First-principles data

Mg2NiAl [P63/mmc], under uniaxial strain of -0.75% in the [1-100] direction by PET-OMat-S (machine-learned potential) => elastic strain energy 0.296 meV atom⁻¹, uniaxial stress (tension positive) -0.768 GPa